Crystal; Space group; Functional; Formation energy per atom [eV atom⁻¹]
Rh2TaVO8; Imm2; r²SCAN+rVV10; -2.05
KV2Mo2O8(AsO4); P1; r²SCAN+rVV10; -2.18